First-principles data

CrNbN2 in R-3m; PET-OMat-S (machine-learned potential); lowest optical phonon at the zone centre (negative if imaginary) -187.9 cm⁻¹
BiSbTe3, two-dimensional structure, under an in-plane biaxial strain of +4.5%; SevenNet-0 (machine-learned potential); lowest optical phonon at the zone centre (negative if imaginary) 28.73 cm⁻¹